Task: estimate the r2SCAN+rVV10 result for Au (111) deposited on Sr-terminated SrHfO3 (101) (orthorhombic perovskite structure).
Answer: interlayer distance at the interface 2.57 angstrom